Computed values

| Crystal | Symmetry | System | Theory | Remark | Result |
|---|---|---|---|---|---|
| barium strontium thallium iodide BaSrTl2I6 | R3, no. 146 | uniaxial [0001] strain of +3% | GGA-PBEsol | - | hole eff. mass (directional harmonic avg.) 0.807 m₀; median optical transition energy E_med 5.528 eV; total energy per atom referenced to zero strain 0.668 meV atom⁻¹; uniaxial stress σ (positive in tension) 0.167 GPa |
| MgCN2 | R-3m | -1% uniaxial strain along [0001] | r2SCAN+rVV10 | - | hole eff. mass (directional harmonic avg.) 1.140 m₀; total energy per atom referenced to zero strain 1.335 meV atom⁻¹; uniaxial stress σ (positive in tension) -3.799 GPa |
| BeCd5Te6 | P3m1 | +2.4% biaxial strain in the (11-20) plane | TASK | - | hole eff. mass (directional harmonic avg.) 0.373 m₀ |
| barium hafnium oxide Ba5Hf4O13 | I4/mmm, no. 139 | - | r²SCAN | doubtful | hole eff. mass (directional harmonic avg.) 1.500 m₀ |